Simulation summary

| formula | symmetry | system | functional | remark | result |
|---|---|---|---|---|---|
| RhZn | Pm-3m | - | RPBE//rev-vdW-DF2 | not checked against measurements | harmonic enthalpy of formation at 298 K -0.363 eV/atom |
| the aqueous cleavage of the Si-O bond of Si(OH)3-OSiH3 (a cluster model of SiO2) by water (helped by H3PO4) | - | 3 further explicit waters, etchant at 1 mol/L, associative path | B3LYP-D4/C-PCM | this method missed its lab check | Gibbs energy rise at 25 °C (between the two points that set ωB97M-V's barrier) 81.9 kJ/mol |
| gaseous Ni(dmap) | - | name: (1-dimethylamino-2-propoxo)nickel | ωB97M-V without VV10//ωB97X-D3(BJ) | - | dipole moment 5.05 D |
| amorphous phase of InGaZnO₄ (270 K/ps quench) | - | H atom (of a hydroxyl; nearest O at 0.978 and 1.86 Å; its O has Zn at 2.06 Å (which has 4 O), In at 2.11 Å (5 O), Zn at 2.26 Å (5 O)) at interstitial H (charge +1; as a hydroxyl; nearest metals Zn at 2.2 Å, Ga at 2.4 Å, Zn at 2.6 Å, Zn at 2.7 Å and In at 2.7 Å) | HSE06 on r²SCAN geometries | such values missed their lab check, which had only other elements; a learned potential made the glass | quadrupole coupling C_Q of ²H 0.248 MHz; field-gradient asymmetry η 0.13 |
| H-passivated Si(111) surface with one H per top-layer Si | - | ordered monolayer of the alkene C4H8 (Si-H* + R-CH=CH2 → Si-CH2CH2R*, R = ethyl), 5.21 molecules per square nanometre, with 2 in the computational cell | BEEF-vdW on rev-vdW-DF2 geometries | not checked against measurements | reaction energy per molecule (from the uncoated surface and the gas, negative if favourable) -0.91 eV |
| Si–N bond cleavage by H2O, aided by H₂PO₄⁻(aq), in the Si(NH₂)₂F-NHSiH₃ cluster model of silicon nitride | - | 3 added explicit waters, c(etchant) = 1 mol/L, along the associative path | ωB97M-V/SMD//B3LYP-D4 | this method missed its lab check | electronic energy of the third intermediate relative to the separated reactants (adduct) -95.2 kJ/mol; electronic energy of the fourth transition state relative to the separated reactants (H transfer) -83.0 kJ/mol; electronic energy of the fourth intermediate relative to the separated reactants (adduct) -99.7 kJ/mol; electronic energy of the fifth transition state relative to the separated reactants (Si-O forms) -83.9 kJ/mol; electronic energy of the fifth intermediate relative to the separated reactants (adduct) -99.2 kJ/mol; electronic energy of the sixth transition state relative to the separated reactants (H transfer) -96.9 kJ/mol |
| Si-O bond breaking by HF(aq) in SiO₂ modeled as a Si(OSiH₃)(OH)₂-OSiH₃ cluster | - | 4 added explicit waters, c(etchant) = 1 mol/L, along the associative path | B3LYP-D4/C-PCM | this method missed its lab check | Gibbs energy rise at 25 °C (between the two points that set ωB97M-V's barrier) 64.5 kJ/mol |
| silanol-terminated SiO₂ (α-cristobalite, (101) face) with 4.9 single ≡Si–OH sites per nm² | - | adsorbed product of the step O-HfCl3* + H2O2 → O-HfCl2(OOH)* + HCl (earlier: HfCl4 binds at O-H and loses Cl as HCl), areal coverage of 0.61 per square nanometer | r²SCAN on r²SCAN+rVV10 geometries | the product may have lower forms | shift of the vacuum level by the adsorbate (relative to the adsorbate-free surface) 0.01 eV |
| GaN(0001) surface with 3/4 of the topmost Ga atoms terminated by OH and the remaining 1/4 by H₂O | - | surface O atom (bonded to 2 H and Ga; donating an H bond to Cl, donating an H bond to O; level with the adsorbate-free surface's top heavy atom) beside the adsorbed product of the step O-H* + HfCl4 → O-HfCl3* + HCl, areal coverage of 0.95 per square nanometer | r²SCAN ΔSCF on r²SCAN+rVV10 geometries | its lab check passed, but had no case like this; the slab has an unscreened polarization field; the surface is metastable, as it has a lower form; the slab's own field lowers the top's lines by roughly 0.2 eV against the substrate's; the product may have lower forms | core-level O 1s binding energy (from the vacuum level of the adsorbate-free surface, calibrated to one measured line) 538.20 eV |
| Y₅Si₃ | P6₃/mcm | structure optimized with r2SCAN | LAK + Boltzmann transport with a constant mean free path | the same calculation in r2SCAN missed its lab check | ordinary weak-field Hall coefficient at 295 K (negative if electron-like) (field along a) -10.3 ×10⁻¹⁰ m³/C; ordinary weak-field Hall coefficient at 295 K (negative if electron-like) (field along c) -26.4 ×10⁻¹⁰ m³/C; ordinary weak-field Hall coefficient at 295 K (negative if electron-like) (averaged over directions) -15.7 ×10⁻¹⁰ m³/C |
| gaseous Ru(allyl)Br(CO)2 | - | name: (allyl)bromodicarbonylruthenium | ωB97X-D3(BJ) | - | shortest Ru-C distance (center to ligand) 1.803 Å; longest Ru-C distance (center to ligand) 2.199 Å; Ru-Br distance 2.460 Å; smallest Br-Ru-C angle 93 degrees; largest Br-Ru-C angle 103 degrees; Br-Ru-allyl angle 126 degrees |
| the reaction CH3CH2OH* → CH3CH2O* + H* on Ru(0001) precovered with 1.9 (Cp) per nm² | - | 1.59 nm² cell | rev-vdW-DF2 | - | O-H distance in the transition state (breaking bond) 1.40 Å; magnitude of the transition state's imaginary frequency (rigid slab) 1195 cm-1; net Bader charge on the adsorbate in the transition state -0.40 e; zero-point correction to the forward barrier -0.24 eV |
| Ti5 on S-deficient monolayer MoS₂ (freestanding, one S vacancy per 16 top S sites) | - | no reaction with the surface | DFT (PBEsol) | the same calculation in r2SCAN+rVV10 missed its lab check; rests on an intact structure that is metastable against reacting with the surface; the flat form isn't level | energy of the heaped or upright form less the flat-lying form 1.05 eV |
| TiSi | Pnma | (111) surface, outer planes as cut: Si/Si/Ti/Si at depths of 0.0/0.3/1.0/1.1 Å, axes: 6.5 × 3.6 × 5.0 Å | optB88-vdW//rev-vdW-DF2 | not checked against measurements | work function 4.82 eV |
| gas-phase reaction TeH(NMe2) → Te + HNMe2 | - | - | r²SCAN-D4//PBE0-D3(BJ) | not checked against measurements; spin-orbit coupling is treated only roughly | reaction enthalpy at 298 K 55.9 kJ/mol |
| bare W(110) slab | - | reaction Hf(OtBu)4 → Hf(OtBu)3* + OtBu* (Hf(OtBu)4 = tetrakis(tert-butoxo)hafnium) at a full inhibitor layer of pyridine (bound by pyridine → C5H4N* + ½ H2; 4.7 per nm²), less one molecule per cell,, surface cell area 1.48 nm², p = 10 Pa | transition-state theory on rev-vdW-DF2//r²SCAN+rVV10 | not checked against measurements; from a constrained structure, not a true saddle; the final products' energy is unknown; the inhibitors move aside, over an unknown barrier; with estimated vibrations | log10 of the net rate per site in s⁻¹, ignoring competing reactions (150 °C) -37.3; log10 of the net rate per site in s⁻¹, ignoring competing reactions (250 °C) -31.6; log10 of the net rate per site in s⁻¹, ignoring competing reactions (350 °C) -27.6 |
| TiN(111) with a mixed O/OH termination (O:OH = 2:1) filling all sites of the next N layer | - | Zr atom (bonded to 4 Cl, and to O of the surface) of intact adsorbed ZrCl4, areal coverage of 1.08 per square nanometer | r²SCAN on r²SCAN+rVV10 geometries | an idealized termination | Bader charge of Zr (ground state) 2.43 e; Bader charge of Zr (with the core hole, counting its charge) 2.18 e; adsorbate's gain of Bader electrons with the core hole (which overstates the charge transfer) 0.96 |
| gaseous Ir(NO) | - | name: nitrosyliridium | B2GP-PLYP-D3(BJ)//ωB97X-D3(BJ) | not checked against measurements | vertical electron affinity 1.24 eV; adiabatic electron affinity 1.26 eV; anion vertical detachment energy 1.48 eV |
| Mo(110), with half a layer of O in threefold hollows (2×1) | - | surface O atom (bonded to 3 Mo, and to Si of the adsorbate; 0.3 Å above the adsorbate-free surface's top heavy atom) beside reacted SiMe3(OEt) (split into C3H9Si (on O) and C2H5O (on Mo)), coverage 0.89 per nm² | r²SCAN on r²SCAN+rVV10 geometries | other products may be lower | Bader charge of O (ground state) -1.43 e; Bader charge of O (with the core hole, counting its charge) -0.91 e |
| Al | Fm3̄m | Nb replacing Al at the coherent twin interface with (111) twin plane | r²SCAN (VASP) | not checked against measurements; the reference site may not be converged | segregation energy (on the site nearest the fault plane, negative if bound) -0.066 eV |
| isolated B⁰–Tl⁰ atom pair | - | lowest state found, repulsive part of V(R), classical collision of moving B with stationary Tl, lab-frame projectile energy | scalar-relativistic r²SCAN | not checked against measurements | nuclear stopping cross section (at 105 eV) 28.3 eV Å²; nuclear stopping cross section (at 316 eV) 49.1 eV Å²; nuclear stopping cross section (at 1053 eV) 79.1 eV Å²; nuclear stopping cross section (at 3159 eV) 107 eV Å² |
| an O vacancy near the interface of amorphous SiO2 on amorphous InGaZnO4 | - | 6.4 Å into the amorphous InGaZnO4 from interface 1, at a site bonded to 1 Ga + 1 In + 1 Zn | HSE06 hybrid DFT | one site in one model | net spin moment (charge state +2) 0.00 μB; shortest distance across the vacancy, Ga-Zn (charge state +2) 3.19 Å |
| substitutional Y_Hf defect at the (110) 180° domain wall of Pca2_1 Hf₀.₅Zr₀.₅O₂ | - | with the tetragonal pattern reversed and the polar layers in register, cations ordered in planes that alternate along c, charge -1, defect at (0, 0, 0) of the non-polar parent's cell, one defect per 74 Å² of wall | r²SCAN+rVV10 | - | shortest bond of Y (at its best place at the wall) 2.17 Å; Bader charge of Y (at its best place at the wall) 2.24 e; shortest bond of Y (in its preferred domain) 2.16 Å; Bader charge of Y (in its preferred domain) 2.24 e |
| reaction Cu(P(CH3)3)(acac)* → Cu(P(CH3)3)* + acac* on Al-terminated θ-CuAl2(001) | - | acac: acetylacetonate | rev-vdW-DF2 | this method missed its lab check; the barrier may be too low, as DFT didn't follow the whole path | energy of the transition state relative to the gas-phase reactant -3.55 eV |
| Σ75 (7-51)[11-2] symmetric tilt grain boundary in diamond-cubic C | - | - | HSE06 hybrid DFT | not checked against measurements | grain boundary energy 3.112 J/m² |
| atomic C adsorbed on Si-terminated C54-TiSi2(111) | - | - | optB88-vdW//rev-vdW-DF2 | the same calculation in rev-vdW-DF2 missed its lab check; the surface itself rearranges | formation energy (against CH4(g) and H2(g)) 1.49 eV |
| WAl₅ | P6₃22 | - | r²SCAN + defect scattering theory | not checked against measurements; this defect holds the excess only above a site fraction of about 3e-12 at 400 °C; only the initial slope, as a whole at.% may add far less | residual resistivity per at.% of excess W (dilute limit, with W on Al's site as the compensating defect, at the 2b Al site) 53.5 μΩ cm |
| the reaction Rh(cod)(Cp)* → Rh(cyclo[CCHCHCHCH])(cod)* + H* on Rh(111) precovered with 5.1 H per nm² | - | 1.57 nm² cell, cod: 1,5-cyclooctadiene | rev-vdW-DF2 | this method missed its lab check on clean surfaces' barriers; the barrier may be too high, as the path starts above the reactants' lowest state | activation barrier from the adsorbed reactant 0.48 eV; energy of the transition state less that on the clean surface, both relative to the gas 0.04 eV |
| Ga₂O₃ with an amorphous structure | - | O atom (bonded to 4 Ga; 3.59 Å from the defect) at interstitial H (charge -1; as H on metal; nearest metals Ga at 1.6 Å, Ga at 2.5 Å, Ga at 2.6 Å, Ga at 2.8 Å and Ga at 3.7 Å) | HSE06 on r²SCAN geometries | such values missed their lab check; a learned potential made the glass; usually not the lowest form at this charge; includes a lasting rearrangement of the glass | quadrupole coupling C_Q of ¹⁷O -2.85 MHz |
| RuAl | Pm-3m | free-standing 1.05 nm thick (110) film, 5 atomic layers, with 7.9 Cl atoms/nm² adsorbed in an ordered layer on the top face | r2SCAN meta-GGA | magnetic here, unlike the bulk, perhaps spuriously | height of Cl above the film's highest atom 1.72 Å; shortest distance from adsorbed Cl to Al 2.40 Å; shortest distance from adsorbed Cl to Ru 2.72 Å; shortest distance from adsorbed Cl to Cl 2.98 Å |
| Ag(111) whose terrace holds 0.9 Cl atoms per nm² | - | etch step *AgCl + *Cl → AgCl2(g) (the Ag is an adatom, and takes Cl from the terrace), 1.15 nm² surface cell | rev-vdW-DF2//r²SCAN+rVV10 | not checked against measurements; the saddle may be that of another motion | activation barrier 0.07 eV; reverse barrier (from the adsorbed products) 0.05 eV |
| amorphous phase of In-Ga-Zn-O with 4:2:3 cation stoichiometry | - | In atom (with a share of the trapped electrons; neighbours O at 2.08, 2.20, 2.34 and 2.37 Å; nearest metal In at 2.94 Å; 1.63 Å from the defect) at an O vacancy (charge 0; the missing O was bonded to 3 In; nearest metals In at 1.6 Å, In at 2.0 Å, In at 2.2 Å, Ga at 3.0 Å and Zn at 3.2 Å) | HSE06 ΔSCF on r²SCAN geometries | not checked against measurements; a learned potential made the glass | core-level In 3d binding-energy shift (relative to its element's mean in the defect-free film) -0.44 eV |